{"formula": "cubic BN (F-43m) doped with Mg on 6.25% of the B sites (5.3×10²¹ cm⁻³)", "case": "periodic array of neutral dopants, at the undoped r2SCAN lattice, no spin-orbit coupling", "xc": "HSE06 on r²SCAN geometries", "remark": "not checked against measurements", "ratio of free-hole concentration to dopant concentration": 1, "calculated band gap Eg of the undoped host [eV]": 5.787}
{"formula": "2H-MoSe2 (P63/mmc) with a substitutional Sb_Se density of 3.2×10²⁰ cm⁻³ (1% of the Se sublattice)", "case": "bulk layered crystal, periodic array of neutral dopants, at the undoped r2SCAN+rVV10 lattice, no spin-orbit coupling", "xc": "TASK on r²SCAN+rVV10 geometries", "remark": "not checked against measurements", "ratio of free-hole concentration to dopant concentration": 1}
{"formula": "bulk GaSb (F-43m) in which 3.12% of the gallium sites are occupied by cadmium (impurity density 5.5×10²⁰ cm⁻³)", "case": "periodic array of neutral dopants, at the undoped r2SCAN+rVV10 lattice, no spin-orbit coupling", "xc": "TASK on r²SCAN geometries", "remark": "not checked against measurements", "ratio of free-hole concentration to dopant concentration": 1}
{"formula": "bulk AlSb (F-43m) in which 3.12% of the aluminum sites are occupied by zinc (impurity density 5.4×10²⁰ cm⁻³)", "case": "periodic array of neutral dopants, at the undoped r2SCAN+rVV10 lattice, no spin-orbit coupling", "xc": "HSE06 on r²SCAN geometries", "remark": "not checked against measurements", "ratio of free-hole concentration to dopant concentration": 1, "calculated band gap Eg of the undoped host [eV]": 1.739}
{"formula": "Mg-doped InAlP2 (P-4m2, 6.25% of In sites substituted, 6.8×10²⁰ cm⁻³)", "case": "ordered alloy, periodic array of neutral dopants, at the undoped r2SCAN lattice, no spin-orbit coupling", "xc": "LAK on r²SCAN geometries", "remark": "not checked against measurements", "ratio of free-hole concentration to dopant concentration": 1}